Computed values

With r²SCAN, we obtain for LuNiSi2Zn (space group I-4m2) a density of 7.80 g/cm³, an energy above competing phases of 34 meV/atom, a cohesive energy of 4.57 eV/atom and a states at Fermi level of 0.20 per eV per atom.

Calculations on B2F2O3Sr (space group P31m) with r²SCAN yield a density of 4.12 g/cm³, an energy above competing phases of 18 meV/atom and a cohesive energy of 6.20 eV/atom.

Measurements on BiClO (tetragonal, P4/nmm) find a density of 7.72 g/cm³ (298 K). Calculations on BiClO (space group P4/ncc) with r²SCAN+rVV10 yield a density of 6.94 g/cm³, an energy above competing phases of 36 meV/atom and a cohesive energy of 3.70 eV/atom.

Calculations on CaGe2S2 (space group R-3m) with r²SCAN+rVV10 yield a density of 3.45 g/cm³, an energy above competing phases of 33 meV/atom, a cohesive energy of 4.39 eV/atom and a states at Fermi level of 0.01 per eV per atom.